{"compound": "Au3Ag3Sn2 intermetallic", "space_group": "Amm2", "system": "neutral gold vacancy (V(Au)) (site 1 of 2), 32-atom simulation cell, with respect to the elemental phases", "method": "PBE", "remark": "doubtful", "defect formation energy [eV]": 0.20}
{"compound": "wurtzite HgSe", "system": "(11-20) face, film 4.4 angstroms in thickness", "method": "PBE", "CBM depth below vacuum [eV]": 4.14}
{"compound": "LuTlAsCl", "space_group": "R3m", "system": "sheet, 4 layers", "method": "PBE+D3(BJ)", "mean nearest-neighbor separation [Å]": 2.818, "vertical distance between the top and bottom atoms [Å]": 29.31, "average interlayer distance d [Å]": 8.117}
{"compound": "platinum nickel silicide PtNiSi2", "space_group": "Pmn21", "system": "(100) face, film 5.2 angstroms in thickness", "method": "PBEsol", "mean nearest-neighbor separation [Å]": 2.289, "separation of the film's two opposite outermost atomic planes [Å]": 3.398, "shortest interatomic distance [Å]": 2.231}
{"compound": "As4Ga2In3P", "space_group": "R3m", "method": "PBE", "cell length a [Å]": 4.224, "c-axis lattice parameter [Å]": 51.76, "crystallographic density Dx [g/cc]": 5.074, "mean nearest-neighbor separation [Å]": 2.542, "shortest interatomic distance [Å]": 2.486}
{"compound": "C2GeSi", "space_group": "P3m1", "system": "neutral silicon self-interstitial (Si(i)), 36-atom simulation cell, with respect to the elemental phases", "method": "PBE", "remark": "doubtful: it includes the strain energy of another functional's geometry", "defect formation energy [eV]": 10.20}
{"compound": "AsO8SbTa2", "space_group": "Pnn2", "method": "r2SCAN", "remark": "doubtful: it includes the strain energy of another functional's geometry", "alloy formation enthalpy from the Pnna parent compounds AsTaO4 and SbTaO4 [meV atom⁻¹]": -4.075}
{"compound": "Cd4SSe3", "space_group": "P-43m", "system": "tellurium replacing sulfur (Te(S)), on 1 of 4 sublattice sites", "method": "PET-MAD-S 1.6+D3(BJ) (machine-learned potential)", "energy of substitution [eV]": 0.67}
{"compound": "indium carbide InC", "space_group": "P63/mmc", "system": "(0001) face, film 12.5 angstroms in thickness", "method": "PET-MAD-S 1.6 (machine-learned potential)", "surface energy per unit area [J m-2]": 0.50}
{"compound": "barium strontium hafnium oxide BaSr2Hf3O9", "space_group": "P4/mmm", "system": "fluorine replacing oxygen (F(O)) (site 2 of 4), on 1 of 18 sublattice sites", "method": "RPBE", "calculated maximum gap around the Fermi energy [eV]": 3.811, "calculated energy gap between occupied and unoccupied states [eV]": 0.000}
{"compound": "YSc2N3", "space_group": "Immm", "system": "(010) surface, 9.3 Å film", "method": "SevenNet-0 (machine-learned potential)", "surface energy per unit area [J m-2]": 1.11}
{"compound": "A-type Lu2O3", "space_group": "P-3m1", "system": "hafnium replacing lutetium (Hf(Lu)), -1.5% (0001) epitaxial strain, dopant fraction 1/12", "method": "PET-OMat-S (machine-learned potential)", "energy of substitution [eV]": 1.19}
{"compound": "LiNbO3-type LiO3Ta", "system": "neutral lithium antisite on the tantalum site (Li(Ta)), 40-atom simulation cell, with respect to the elemental phases", "method": "SevenNet-0 (machine-learned potential)", "defect formation energy [eV]": 12.21}
{"compound": "zirconium titanium silicide ZrTiSi4", "space_group": "F222", "method": "PBE", "density of states N(E) averaged over approximately EF ± 0.4 eV [states/eV per atom]": 0.360}
{"compound": "yttrium bismuth selenide Y3BiSe4", "space_group": "Pm-3m", "method": "MACE-MPA-0 (machine-learned potential)", "volume per atom [Å^3/atom]": 25.5}
{"compound": "AlBN2", "space_group": "Pm", "system": "oxygen replacing nitrogen (O(N)) (4-fold site), on 1 of 16 sublattice sites", "method": "r2SCAN", "cell length a [Å]": 3.121, "b-axis lattice constant [Å]": 2.844, "c-axis lattice parameter [Å]": 4.562, "average nearest-neighbor distance at the 2-coordinate dopant site [Å]": 1.676, "relative variation of the volume per atom [%]": 1.956}